First-principles data

IrSiTe [R-3m, no. 166], ISPIN = 1 by r2SCAN+rVV10 => density 9.77 g/cm^3, cohesion energy 5.43 eV atom⁻¹, DOS(E<sub>F</sub>) 0.49 per eV per atom
C<sub>6</sub>Mo<sub>4</sub>TcW [P-62m, no. 189] by DFT (r2SCAN) => density 9.96 g/cm^3, cohesion energy 7.01 eV atom⁻¹, DOS(E<sub>F</sub>) 0.167 per eV per atom
FeO<sub>5</sub>PdSb [P-1, no. 2] by r2SCAN+U+rVV10 => density 6.66 g/cm^3, decomposition energy (negative if stable) 40 meV atom⁻¹, DOS(E<sub>F</sub>) 0.06 per eV per atom
N<sub>5</sub>NbSrZr<sub>2</sub> [Pnma, no. 62] by DFT (r2SCAN) => density 6.06 g/cm^3, decomposition energy (negative if stable) -5 meV atom⁻¹, cohesion energy 6.37 eV atom⁻¹
Au<sub>4</sub>Cu<sub>2</sub>O<sub>3</sub> [P-4m2, no. 115] by DFT (r2SCAN) => density 12.98 g/cm^3, decomposition energy (negative if stable) 118 meV atom⁻¹, cohesion energy 3.60 eV atom⁻¹, DOS(E<sub>F</sub>) 0.28 per eV per atom
Te<sub>3</sub>YZr<sub>2</sub> [P-6m2, no. 187] by r2SCAN+rVV10 => density 7.06 g/cm^3, decomposition energy (negative if stable) 52 meV atom⁻¹, cohesion energy 5.18 eV atom⁻¹, DOS(E<sub>F</sub>) 0.19 per eV per atom
MnMo<sub>2</sub>W<sub>2</sub> [P4/nmm, no. 129] by DFT (r2SCAN) => density 13.08 g/cm^3, decomposition energy (negative if stable) 19 meV atom⁻¹, cohesion energy 6.07 eV atom⁻¹, DOS(E<sub>F</sub>) 0.48 per eV per atom
BiLi<sub>5</sub>O [Cmme, no. 67] by DFT (r2SCAN) => density 4.27 g/cm^3, decomposition energy (negative if stable) 42 meV atom⁻¹, cohesion energy 3.03 eV atom⁻¹
HScSe [P-6m2, no. 187] by r2SCAN+rVV10 => density 5.03 g/cm^3, decomposition energy (negative if stable) -74 meV atom⁻¹, cohesion energy 4.54 eV atom⁻¹
Cu<sub>2</sub>O<sub>6</sub>TiZr [C2/c, no. 15] by DFT (r2SCAN) => density 5.35 g/cm^3, cohesion energy 5.84 eV atom⁻¹
TiMn2 [Cmcm] by DFT (r2SCAN) => density 6.19 g/cm^3, decomposition energy (negative if stable) 30 meV atom⁻¹, cohesion energy 3.82 eV atom⁻¹, DOS(E<sub>F</sub>) 0.63 per eV per atom
F<sub>5</sub>K<sub>3</sub>Sr [P2<sub>1</sub>/m, no. 11] by DFT (r2SCAN) => density 3.01 g/cm^3, decomposition energy (negative if stable) 35 meV atom⁻¹, cohesion energy 4.30 eV atom⁻¹